Computed values

the Σ49 (853)[-111] symmetric tilt grain boundary in fcc Al
functional: RPBE
remark: the same calculation in r2SCAN missed its lab check
GBE (grain boundary energy): 0.505 J/m²

asymmetric 33.6° grain boundary (-2 -13 5)/(-3 -3 2) (Σ33) in CsCl-type IrAl
functional: DFT-r2SCAN
remark: not checked against measurements; a lower structure may exist
grain boundary energy (γ$_{gb}$): 1.51 J/m²